formula & space group & system & method & remark & result \\
\hline
Fe$_3$Co$_2$Ni & P$\bar{3}$m1 & +2.25% biaxial strain in the (0001) plane & PBEsol & - & density of states N(E) averaged over approximately E$_F$ ± 0.2 eV 1.235 states/eV per atom; spin polarization near the Fermi level -75.19 %; largest local magnetic moment (spin contribution) 2.741 μB; mean in-plane normal stress in the tension-positive convention 8.797 GPa \\
SnSSe & P3m1 & P3m1 order with 40% unlike pairs & r2SCAN+D3(BJ) & doubtful: it includes the strain energy of another functional's geometry & total energy minus that of the P3m1 configuration in which 20% of pairs are unlike 1.427 meV per atom \\
InGa$_3$Al$_2$As$_6$ & P3m1 & -0.5% biaxial strain in the (11-20) plane & PBEsol & doubtful: the gap is so narrow that the bands may be inverted & electron effective mass m* 0.06 m0 \\
Pt$_5$TlSi & P4/mmm & +0.75% biaxial strain in the (001) plane & SevenNet-0 (machine-learned potential) & - & strain energy per atom 0.974 meV per atom; mean in-plane normal stress in the tension-positive convention 1.219 GPa \\